Computed values

| Compound | Case | Functional | Remark | Result |
|---|---|---|---|---|
| S_Ni in NiSi2(111) (Si-terminated, site depth 3.8 Å) | S shifts off the site during geometry optimization | r2SCAN+rVV10 on rescaled rev-vdW-DF2 geometries | the same calculation in rev-vdW-DF2 missed its lab check on pure metals | reaction energy for replacing one Ni with S, consuming H2S(g) and forming H2(g) and ferromagnetic Ni(s) 4.65 eV |
| InGaZnO4 (amorphous) | In atom (bonded to 5 O; 3.99 Å from the defect) at interstitial H (charge +1; as a hydroxyl; nearest metals Ga at 2.4 Å, Zn at 2.4 Å, Zn at 2.5 Å, Zn at 2.8 Å and Ga at 2.9 Å) | HSE06 on r2SCAN geometries | such values missed their lab check, which had only other elements; a learned potential made the glass; the sign means little, as η is near 1 | quadrupole coupling constant C_Q of ¹¹⁵In -82 MHz |
| tetragonal (P42/nmc) phase of Hf0.5Zr0.5O2 with cation-site La on 3.12% of cation sites and anion-site F on 1.56% of anion sites | 0 GPa, Zr16Hf15LaO63F quasirandom supercell, single configuration | DFT-PBEsol | the same calculation in r2SCAN+rVV10 missed its lab check; functionals disagree widely | mean static relative permittivity at constant strain 65.9; lowest principal static dielectric constant at constant strain 20.0; intermediate principal value of the clamped static dielectric tensor 86.2; largest principal static dielectric constant at fixed strain 91.5 |
| anatase TiO2:Pb,Ta (1 Pb and 2 Ta at Ti sites, 8-formula-unit cell) | lowest-energy configuration found, zero stress, space group P2, axes of the ideal anatase cell with a ≤ b | DFT-PBEsol | the same calculation in r2SCAN+rVV10 missed its lab check; functionals disagree on how polar it is | soft-mode frequency along the a axis 106 1/cm; soft-mode frequency (E ∥ b) 106 1/cm; wavenumber of the soft transverse optical phonon polarised along c 246 1/cm; relative weight of the soft mode in the phonon part of the permittivity (E ∥ a) 0.13; ratio of the soft-mode dielectric strength to the ionic permittivity along b 0.13; fraction of the c-axis ionic permittivity due to the soft mode 0.29 |
| one CO2 molecule on free-standing monolayer h-BN with a six-atom hole (one ring) whose 6 rim atoms each carry one H | - | rev-vdW-DF2 on r2SCAN+rVV10 geometries | r2SCAN+rVV10 missed its lab check on the few such cases measured; bonds of the sheet break open; the molecule pulls one of the sheet's atoms from its place; one such state, which may not be the lowest | energy relative to the free gas (chemisorbed) -0.64 eV |
| reaction Co(CO)* → Co* + CO* on Co/Si-terminated CoSi(100) precovered with 13.7 Si per nm² | simulation cell of 1.17 nm² in the surface plane | rev-vdW-DF2 | this method missed its lab check on clean surfaces' barriers; an adsorbed state may be short-lived; the barrier may be too high, as the path starts above the reactants' lowest state; the saddle has no imaginary mode on a rigid slab | reverse barrier referenced to the products adsorbed separately 0.31 eV |
| Ga2O3 (amorphous) | Ga atom (bonded to 4 O; to 5 O without the defect; 2.43 Å from the defect) at interstitial H (charge +1; as a hydroxyl; nearest metals Ga at 2.4 Å, Ga at 2.5 Å, Ga at 2.6 Å, Ga at 2.7 Å and Ga at 3.2 Å) | LAK on r2SCAN geometries | such values missed their lab check; a learned potential made the glass | ⁷¹Ga NMR quadrupolar coupling parameter C_Q 12.5 MHz |
| the gas-phase dissociation PF2Cl → PF2 + Cl | - | r2SCAN-D4//ωB97X-D3(BJ) | not checked against measurements | bond dissociation energy D_0 3.68 eV |